Crystal	Space group	Functional	Calculated band-gap energy [eV]	experiment
rock salt indium nitride	Fm-3m	HISS	2.04	InN (phase not stated): band gap = 0.7 eV (298 K, low doping, approximate)